{"formula": "amorphous In-Ga-Zn oxide (In:Ga:Zn = 3:2:1)", "case": "In atom (with a share of the trapped electrons; neighbours O at 2.11, 2.13 and 2.18 Å; nearest metal In at 2.88 Å; 3.01 Å from the defect) at interstitial H (charge -1; as a hydroxyl; nearest metals Ga at 2.6 Å, In at 2.7 Å, In at 2.8 Å, In at 3.0 Å and In at 3.4 Å)", "xc": "HSE06 ΔSCF on r²SCAN geometries", "remark": "not checked against measurements; a learned potential made the glass; it may ionize in a larger cell; metals trap two of the electrons, and in HSE06 such forms are almost never as stable as charge +1; without the cell's charged background, about 0.2 eV higher per unit of positive charge", "ΔBE(In 3d) relative to the In mean in the defect-free film [eV]": -0.98}
{"formula": "amorphous phase of In-Ga-Zn-O with 1:2:1 cation stoichiometry", "case": "In atom (neighbours O at 2.13, 2.15, 2.22, 2.36 and 2.64 Å; H at 1.70 Å; nearest metal Zn at 2.87 Å; 1.7 Å from the defect) at interstitial H (charge -1; as H on metal; nearest metals In at 1.7 Å, Ga at 2.5 Å, Ga at 3.1 Å, Ga at 3.1 Å and In at 3.2 Å)", "xc": "LAK ΔSCF on r²SCAN geometries", "remark": "not checked against measurements; a learned potential made the glass; usually not the lowest form at this charge; without the cell's charged background, about 0.2 eV higher per unit of positive charge", "ΔBE(In 3d) relative to the In mean in the defect-free film [eV]": -0.26}
{"formula": "amorphous In-Ga-Zn oxide (In:Ga:Zn = 1:3:2)", "case": "In atom (neighbours O at 2.06, 2.11, 2.12, 2.15 and 2.29 Å; nearest metal Ga at 3.03 Å), defect-free, quenched sample 6", "xc": "HSE06 ΔSCF on r²SCAN geometries", "remark": "not checked against measurements; a learned potential made the glass", "ΔBE(In 3d) relative to the In mean in the defect-free film [eV]": 0.52}
{"formula": "amorphous phase of In-Ga-Zn-O with 2:1:3 cation stoichiometry", "case": "In atom (with a share of the trapped electrons; neighbours O at 2.09, 2.22, 2.26, 2.45 and 2.47 Å; nearest metal Zn at 2.65 Å; 5.4 Å from the defect) at an O vacancy holding one H (charge -1; as H on metal; the missing O was bonded to 1 Ga and 3 Zn; nearest metals Ga at 1.8 Å, Zn at 1.9 Å, Zn at 2.5 Å, Zn at 2.9 Å and Zn at 3.3 Å)", "xc": "HSE06 ΔSCF on r²SCAN geometries", "remark": "not checked against measurements; a learned potential made the glass; it may ionize in a larger cell; metals trap two of the electrons, and in HSE06 such forms are almost never as stable as charge +1; without the cell's charged background, about 0.2 eV higher per unit of positive charge", "ΔBE(In 3d) relative to the In mean in the defect-free film [eV]": -1.33}
{"formula": "amorphous phase of In-Ga-Zn-O with 2:1:1 cation stoichiometry", "case": "In atom (with a share of the trapped electrons; neighbours O at 2.12, 2.12, 2.22 and 2.51 Å; nearest metal In at 2.89 Å; 4.39 Å from the defect) at interstitial H (charge -1; as a hydroxyl; nearest metals Zn at 2.6 Å, In at 2.7 Å, In at 3.0 Å, In at 3.1 Å and In at 3.1 Å)", "xc": "HSE06 ΔSCF on r²SCAN geometries", "remark": "not checked against measurements; a learned potential made the glass; metals trap two of the electrons, and in HSE06 such forms are almost never as stable as charge +1; includes a lasting rearrangement of the glass; without the cell's charged background, about 0.2 eV higher per unit of positive charge", "ΔBE(In 3d) relative to the In mean in the defect-free film [eV]": -0.53}
{"formula": "amorphous In-Ga oxide (In:Ga = 2:1)", "case": "In atom (neighbours O at 2.05, 2.11, 2.18, 2.20, 2.26 and 2.58 Å; nearest metal Ga at 3.11 Å; 2.55 Å from the defect) at interstitial H (charge +1; as a hydroxyl; nearest metals In at 2.5 Å, In at 2.6 Å, Ga at 2.6 Å, In at 3.0 Å and In at 3.3 Å)", "xc": "r²SCAN ΔSCF", "remark": "not checked against measurements; a learned potential made the glass; without the cell's charged background, about 0.2 eV higher per unit of positive charge", "ΔBE(In 3d) relative to the In mean in the defect-free film [eV]": 0.23}
{"formula": "non-crystalline HfO2 layer over a non-crystalline InGa3Zn2O8 underlayer", "case": "In atom (bonded to 4 O at 2.02 to 2.10 Å; 3.0 Å from the defect's centre; 5.4 Å into the amorphous InGa3Zn2O8 from the interface) at an O vacancy with added 2 H (charge +2; 5.9 Å into the amorphous InGa3Zn2O8 from the interface) in a stack", "xc": "HSE06 ΔSCF", "remark": "atoms' shifts narrowly missed their lab check; one small model of the interface; includes a wider rearrangement of the stack; atoms move off their sites; the passivant doesn't stay bonded at the defect", "core-level shift (CLS) of In 3d from its mean binding energy inside the pristine (defect-free) amorphous InGa3Zn2O8 [eV]": 0.53}
{"formula": "amorphous phase of In-Ga-Zn-O with 2:1:2 cation stoichiometry", "case": "In atom (with a share of the trapped electrons; neighbours O at 2.09, 2.12, 2.19 and 2.22 Å; nearest metal In at 2.87 Å; 4.29 Å from the defect) at interstitial H (charge -1; as a hydroxyl; nearest metals Zn at 2.5 Å, In at 2.8 Å, In at 3.0 Å, In at 3.1 Å and Zn at 3.2 Å)", "xc": "r²SCAN ΔSCF", "remark": "not checked against measurements; a learned potential made the glass; metals trap two of the electrons, and in HSE06 such forms are almost never as stable as charge +1; without the cell's charged background, about 0.2 eV higher per unit of positive charge", "ΔBE(In 3d) relative to the In mean in the defect-free film [eV]": -0.46}
{"formula": "amorphous phase of In-Ga-Zn-O with 3:1:1 cation stoichiometry", "case": "In atom (neighbours O at 2.10, 2.12, 2.16, 2.16, 2.18 and 2.59 Å; nearest metal Zn at 2.90 Å; 2.96 Å from the defect) at interstitial H (charge +1; as a hydroxyl; nearest metals Ga at 2.4 Å, Zn at 2.4 Å, Zn at 2.7 Å, In at 3.0 Å and In at 3.2 Å)", "xc": "HSE06 ΔSCF on r²SCAN geometries", "remark": "not checked against measurements; a learned potential made the glass; without the cell's charged background, about 0.2 eV higher per unit of positive charge", "ΔBE(In 3d) relative to the In mean in the defect-free film [eV]": -0.19}
{"formula": "amorphous HfO2 on amorphous In2O3", "case": "In atom (bonded to 5 O at 2.08 to 2.19 Å; 2.3 Å from the defect's centre; 1.3 Å into the amorphous In2O3 from the interface) at an O vacancy (charge +2; 2.6 Å into the amorphous In2O3 from the interface) in a stack", "xc": "r²SCAN ΔSCF on HSE06 geometries", "remark": "atoms' shifts narrowly missed their lab check; one small model of the interface; includes a wider rearrangement of the stack", "core-level shift (CLS) of In 3d from its mean binding energy inside the pristine (defect-free) amorphous In2O3 [eV]": 0.40}
{"formula": "amorphous In-Zn oxide (In:Zn = 5:1)", "case": "In atom (neighbours O at 2.07, 2.17, 2.19 and 2.20 Å; H at 1.87 Å; nearest metal In at 3.04 Å; 1.87 Å from the defect) at interstitial H (charge -1; as H on metal; nearest metals In at 1.9 Å, In at 2.0 Å, Zn at 2.7 Å, In at 3.2 Å and In at 3.4 Å)", "xc": "HSE06 ΔSCF on r²SCAN geometries", "remark": "not checked against measurements; a learned potential made the glass; usually not the lowest form at this charge; without the cell's charged background, about 0.2 eV higher per unit of positive charge", "ΔBE(In 3d) relative to the In mean in the defect-free film [eV]": 0.26}
{"formula": "amorphous In-Ga-O with In:Ga = 1:5", "case": "In atom (with a share of the trapped electrons; neighbours O at 2.17, 2.22, 2.24, 2.31 and 2.31 Å; nearest metal Ga at 2.66 Å; 3.66 Å from the defect) at interstitial H (charge -1; as a hydroxyl; nearest metals Ga at 2.4 Å, Ga at 2.6 Å, Ga at 2.7 Å, Ga at 2.7 Å and Ga at 2.8 Å)", "xc": "LAK ΔSCF on r²SCAN geometries", "remark": "not checked against measurements; a learned potential made the glass; metals trap two of the electrons, and in HSE06 such forms are almost never as stable as charge +1; without the cell's charged background, about 0.2 eV higher per unit of positive charge", "ΔBE(In 3d) relative to the In mean in the defect-free film [eV]": -0.32}